Simulation summary

crystal; symmetry; method; formation energy per atom [eV atom⁻¹]
monoclinic Au3AgBr3I; No. 8; DFT-PBEsol; -0.14
tetragonal WGeSi; No. 107; DFT-PBEsol; -0.22